{"formula": "trigonal Al₂B₆N₅P₃", "sg": "P3m1, no. 156", "xc": "HSE06", "calculated energy gap [eV]": 1.01}
{"formula": "cubic Ba₂MnO₆Te", "sg": "Fm3̄m, no. 225", "xc": "WC", "remark": "not the ground state", "magnetic moment [Bohr magnetons per atom]": 0.50}